We ran r2SCAN on Ir<sub>3</sub>NiSr<sub>2</sub>As<sub>4</sub> [P-4m2, no. 115] and found that its interband ε<sub>2</sub> at 0.5 eV is 61, its interband ε<sub>2</sub> at 0.75 eV is 49, its interband ε<sub>2</sub> at 1 eV is 30, its interband ε<sub>2</sub> at 1.25 eV is 25, its interband ε<sub>2</sub> at 1.5 eV is 19 and its interband ε<sub>2</sub> at 2 eV is 9.7.
When Al<sub>4</sub>Au<sub>3</sub>PdSr<sub>2</sub> [P-4m2, no. 115] is calculated with r2SCAN, the interband ε<sub>2</sub> at 0.5 eV is 71, the interband ε<sub>2</sub> at 0.75 eV is 63, the interband ε<sub>2</sub> at 1 eV is 46, the interband ε<sub>2</sub> at 1.25 eV is 25, the interband ε<sub>2</sub> at 1.5 eV is 18 and the interband ε<sub>2</sub> at 2 eV is 15.
When Bi<sub>2</sub>Au<sub>6</sub>Ba [Immm, no. 71] is calculated with r2SCAN+rVV10, the interband ε<sub>2</sub> at 3 eV is 13 and the interband ε<sub>2</sub> at 5 eV is 5.4.
When Zr4PtGa3 [Pmm2] is calculated with r2SCAN, the interband ε<sub>2</sub> at 3 eV is 12 and the interband ε<sub>2</sub> at 5 eV is 9.1.
We ran r2SCAN on Fe<sub>2</sub>YSi<sub>2</sub> [I4/mmm, no. 139] and found that its interband ε<sub>2</sub> at 0.5 eV is 40, its interband ε<sub>2</sub> at 0.75 eV is 31, its interband ε<sub>2</sub> at 1 eV is 25, its interband ε<sub>2</sub> at 1.25 eV is 22, its interband ε<sub>2</sub> at 1.5 eV is 20 and its interband ε<sub>2</sub> at 2 eV is 15.
We ran r2SCAN on Ga<sub>12</sub>InZn<sub>6</sub> [R-3m, no. 166] and found that its interband ε<sub>2</sub> at 3 eV is 7.8 and its interband ε<sub>2</sub> at 5 eV is 2.0.
We ran r2SCAN on BaAu9In2 [R-3m] and found that its interband ε<sub>2</sub> at 3 eV is 9.6 and its interband ε<sub>2</sub> at 5 eV is 4.6.
We ran r2SCAN on Ag7As [Fm-3m] and found that its interband ε<sub>2</sub> at 3 eV is 4.7 and its interband ε<sub>2</sub> at 5 eV is 4.0.
When gamma''-Ni<sub>3</sub>Nb [I4/mmm, no. 139] is calculated with r2SCAN, the interband ε<sub>2</sub> at 0.5 eV is 3.8, the interband ε<sub>2</sub> at 0.75 eV is 22, the interband ε<sub>2</sub> at 1 eV is 25, the interband ε<sub>2</sub> at 1.25 eV is 31, the interband ε<sub>2</sub> at 1.5 eV is 30 and the interband ε<sub>2</sub> at 2 eV is 37.
When SmLiGe<sub>2</sub> [Pnma, no. 62] is calculated with r2SCAN, the interband ε<sub>2</sub> at 0.5 eV is 17, the interband ε<sub>2</sub> at 0.75 eV is 19, the interband ε<sub>2</sub> at 1 eV is 21, the interband ε<sub>2</sub> at 1.25 eV is 15, the interband ε<sub>2</sub> at 1.5 eV is 16 and the interband ε<sub>2</sub> at 2 eV is 16.
When GaNi<sub>4</sub>V [C2/m, no. 12] is calculated with r2SCAN, the interband ε<sub>2</sub> at 0.5 eV is 82, the interband ε<sub>2</sub> at 0.75 eV is 56, the interband ε<sub>2</sub> at 1 eV is 41, the interband ε<sub>2</sub> at 1.25 eV is 29, the interband ε<sub>2</sub> at 1.5 eV is 37 and the interband ε<sub>2</sub> at 2 eV is 41.
We ran r2SCAN on SnRh<sub>8</sub>Y<sub>3</sub> [R3m, no. 160] and found that its interband ε<sub>2</sub> at 3 eV is 16 and its interband ε<sub>2</sub> at 5 eV is 8.8.
When Fe<sub>3</sub>MoV<sub>4</sub> [Pmmm, no. 47] is calculated with r2SCAN, the interband ε<sub>2</sub> at 0.5 eV is 52, the interband ε<sub>2</sub> at 0.75 eV is 42, the interband ε<sub>2</sub> at 1 eV is 39, the interband ε<sub>2</sub> at 1.25 eV is 34, the interband ε<sub>2</sub> at 1.5 eV is 27 and the interband ε<sub>2</sub> at 2 eV is 24.
When HfNb4Mn5 [P4/mmm] is calculated with r2SCAN, the interband ε<sub>2</sub> at 0.5 eV is 16, the interband ε<sub>2</sub> at 0.75 eV is 12, the interband ε<sub>2</sub> at 1 eV is 16, the interband ε<sub>2</sub> at 1.25 eV is 23, the interband ε<sub>2</sub> at 1.5 eV is 32 and the interband ε<sub>2</sub> at 2 eV is 43.
When PtMg<sub>2</sub>SrSi [I4mm, no. 107] is calculated with r2SCAN, the interband ε<sub>2</sub> at 0.5 eV is 17, the interband ε<sub>2</sub> at 0.75 eV is 13, the interband ε<sub>2</sub> at 1 eV is 14, the interband ε<sub>2</sub> at 1.25 eV is 17, the interband ε<sub>2</sub> at 1.5 eV is 21 and the interband ε<sub>2</sub> at 2 eV is 18.
We ran r2SCAN on Ta<sub>2</sub>TiB<sub>4</sub> [Immm, no. 71] and found that its interband ε<sub>2</sub> at 3 eV is 15 and its interband ε<sub>2</sub> at 5 eV is 10.
We ran r2SCAN on Ni<sub>2</sub>Ba<sub>2</sub>Ge<sub>2</sub>N [C2/m, no. 12] and found that its interband ε<sub>2</sub> at 0.5 eV is 50, its interband ε<sub>2</sub> at 0.75 eV is 40, its interband ε<sub>2</sub> at 1 eV is 27, its interband ε<sub>2</sub> at 1.25 eV is 17, its interband ε<sub>2</sub> at 1.5 eV is 12 and its interband ε<sub>2</sub> at 2 eV is 9.8.
We ran r2SCAN on Al<sub>2</sub>Pd<sub>5</sub>La [Immm, no. 71] and found that its interband ε<sub>2</sub> at 3 eV is 11 and its interband ε<sub>2</sub> at 5 eV is 5.2.
When AlCa<sub>2</sub>Si [P2<sub>1</sub>/m, no. 11] is calculated with r2SCAN, the interband ε<sub>2</sub> at 3 eV is 11 and the interband ε<sub>2</sub> at 5 eV is 6.0.
We ran r2SCAN on CoZrSi<sub>3</sub> [Cmmm, no. 65] and found that its interband ε<sub>2</sub> at 0.5 eV is 45, its interband ε<sub>2</sub> at 0.75 eV is 32, its interband ε<sub>2</sub> at 1 eV is 22, its interband ε<sub>2</sub> at 1.25 eV is 19, its interband ε<sub>2</sub> at 1.5 eV is 16 and its interband ε<sub>2</sub> at 2 eV is 19.
We ran r2SCAN on Sr2RhInN [P4/mmm] and found that its interband ε<sub>2</sub> at 0.5 eV is 32, its interband ε<sub>2</sub> at 0.75 eV is 25, its interband ε<sub>2</sub> at 1 eV is 28, its interband ε<sub>2</sub> at 1.25 eV is 25, its interband ε<sub>2</sub> at 1.5 eV is 16 and its interband ε<sub>2</sub> at 2 eV is 8.2.
When ZnAu<sub>6</sub> [P4/mmm, no. 123] is calculated with r2SCAN, the interband ε<sub>2</sub> at 3 eV is 7.3 and the interband ε<sub>2</sub> at 5 eV is 4.5.
We ran r2SCAN on Ga<sub>3</sub>Pd<sub>2</sub>RuSc<sub>3</sub> [P-62m, no. 189] and found that its interband ε<sub>2</sub> at 3 eV is 20 and its interband ε<sub>2</sub> at 5 eV is 8.3.
We ran r2SCAN on GaPt<sub>6</sub>Pd<sub>2</sub> [P4<sub>2</sub>/mnm, no. 136] and found that its interband ε<sub>2</sub> at 0.5 eV is 158, its interband ε<sub>2</sub> at 0.75 eV is 76, its interband ε<sub>2</sub> at 1 eV is 48, its interband ε<sub>2</sub> at 1.25 eV is 36, its interband ε<sub>2</sub> at 1.5 eV is 29 and its interband ε<sub>2</sub> at 2 eV is 20.
When ZnNi<sub>6</sub>Ta [P4/mmm, no. 123] is calculated with r2SCAN, the interband ε<sub>2</sub> at 3 eV is 17 and the interband ε<sub>2</sub> at 5 eV is 8.2.
When Ba3Pt2 [R-3m] is calculated with r2SCAN+rVV10, the interband ε<sub>2</sub> at 0.5 eV is 30, the interband ε<sub>2</sub> at 0.75 eV is 21, the interband ε<sub>2</sub> at 1 eV is 12, the interband ε<sub>2</sub> at 1.25 eV is 9.1, the interband ε<sub>2</sub> at 1.5 eV is 6.5 and the interband ε<sub>2</sub> at 2 eV is 4.7.
We ran r2SCAN on V<sub>3</sub>NbC<sub>2</sub>As<sub>2</sub> [P3m1, no. 156] and found that its interband ε<sub>2</sub> at 3 eV is 11 and its interband ε<sub>2</sub> at 5 eV is 13.
We ran r2SCAN on AlCuCa<sub>2</sub> [Amm2, no. 38] and found that its interband ε<sub>2</sub> at 0.5 eV is 38, its interband ε<sub>2</sub> at 0.75 eV is 32, its interband ε<sub>2</sub> at 1 eV is 19, its interband ε<sub>2</sub> at 1.25 eV is 15, its interband ε<sub>2</sub> at 1.5 eV is 15 and its interband ε<sub>2</sub> at 2 eV is 7.7.
We ran r2SCAN on InSrGe [P6<sub>3</sub>/mmc, no. 194] and found that its interband ε<sub>2</sub> at 0.5 eV is 3.1, its interband ε<sub>2</sub> at 0.75 eV is 7.9, its interband ε<sub>2</sub> at 1 eV is 25, its interband ε<sub>2</sub> at 1.25 eV is 18, its interband ε<sub>2</sub> at 1.5 eV is 18 and its interband ε<sub>2</sub> at 2 eV is 16.
When In<sub>5</sub>Rh [I4/mcm, no. 140] is calculated with r2SCAN, the interband ε<sub>2</sub> at 0.5 eV is 86, the interband ε<sub>2</sub> at 0.75 eV is 39, the interband ε<sub>2</sub> at 1 eV is 34, the interband ε<sub>2</sub> at 1.25 eV is 28, the interband ε<sub>2</sub> at 1.5 eV is 31 and the interband ε<sub>2</sub> at 2 eV is 36.
We ran r2SCAN on SnIn<sub>4</sub>Sr [P6/mmm, no. 191] and found that its interband ε<sub>2</sub> at 0.5 eV is 111, its interband ε<sub>2</sub> at 0.75 eV is 83, its interband ε<sub>2</sub> at 1 eV is 70, its interband ε<sub>2</sub> at 1.25 eV is 51, its interband ε<sub>2</sub> at 1.5 eV is 38 and its interband ε<sub>2</sub> at 2 eV is 24.
When Al<sub>8</sub>RhY<sub>2</sub> [P4/mmm, no. 123] is calculated with r2SCAN, the interband ε<sub>2</sub> at 3 eV is 17 and the interband ε<sub>2</sub> at 5 eV is 10.